First-principles data

Task: estimate the r2SCAN meta-GGA result for SmScP$_2$ (space group #166).
Answer: atomic volume 21.6 Å³ per atom

Q: What does r2SCAN meta-GGA give for ReIr (space group Pmma)?
A: The atomic volume is 14.3 Å³ per atom.

Q: What does r2SCAN meta-GGA give for BaAgAs (space group #194)?
A: The electronic contribution to the dielectric constant from r2SCAN is 12.56.

Q: What does r2SCAN meta-GGA give for NbMoN$_2$ (space group #194)?
A: The calculated density is 8.64 g/cc, the cohesive energy is 6.30 eV/atom and the DOS at the Fermi level is 0.28 per eV per atom.

When H2O (ice, P63/mmc) is measured, the optical gap is 7.4 eV (ultraviolet absorption edge).
Task: estimate the r²SCAN+rVV10 result for H2O (space group P42nm).
Answer: calculated minimum direct energy gap 6.35 eV

Task: estimate the r²SCAN+U result for CuNi$_4$O$_5$ (space group #87).
Answer: calculated density 6.81 g/cc

Task: estimate the r²SCAN+rVV10 result for TlBiPo2 (space group P63/mmc).
Answer: net magnetization 0.00 μB per atom

Measurements on CuCl2 (phase not stated) find a density of 3.4 g/cm³ (monoclinic).
Task: estimate the DFT (PBE) result for CuCl$_2$ (space group #12).
Answer: calculated density 2.66 g/cc, decomposition energy ΔE$_d$ (compound minus competing phases) -139 meV per atom and cohesive energy 2.69 eV/atom